Computed values

ZnCuNI [R3m] was studied in SevenNet-0 (machine-learned potential), where its average volume per atom equals 18 Å³/atom.
Mn<sub>2</sub>Ag<sub>6</sub>Na<sub>8</sub>O<sub>9</sub> [P-3] was studied in PBE+U, where its average volume per atom equals 15 Å³/atom.
Within PET-OMat-S (machine-learned potential), NbTaSc<sub>2</sub>N<sub>4</sub> [P3m1] ((11-20) plane strained biaxially by -1.2%) is found to have an average volume per atom of 11 Å³/atom.
Within GFN1-xTB (tight binding), NbWSe4 [P-6m2] (-3.6% biaxial strain in the (0001) plane) is found to have an average volume per atom of 17 Å³/atom.